First-principles data

With PBE0-D3(BJ)//ωB97X-D3(BJ), we obtain for the I⁺ + Te + 2e⁻ channel in the electron ionization of gas-phase TeI (remark: not checked against measurements) a 0 K thermochemical threshold energy of 12.29 eV.
With ωB97M-V//ωB97X-D3(BJ), we obtain for dissociative electron attachment to gas-phase ReOBr yielding Br⁻ and ReO (remark: not checked against measurements; a ground state's spin is unsure; lacks the spin-orbit correction) a 0 K thermochemical threshold energy of 0.61 eV.